Computed values

Crystal  Case  Theory  Remark  ¹⁷O quadrupole coupling constant (C_Q) [MHz]  Electric-field-gradient (EFG) asymmetry η
In-Ga-Zn oxide (amorphous, 3:2:1 metal atomic ratio)  O atom (bonded to 3 In and 1 Ga; 3.75 Å from the defect) at interstitial H (charge -1; as H on metal; nearest metals In at 1.8 Å, In at 2.2 Å, Zn at 2.8 Å, In at 3.2 Å and Ga at 3.4 Å)  DFT-r2SCAN  such values missed their lab check; a learned potential made the glass; usually not the lowest form at this charge  3.30  0.88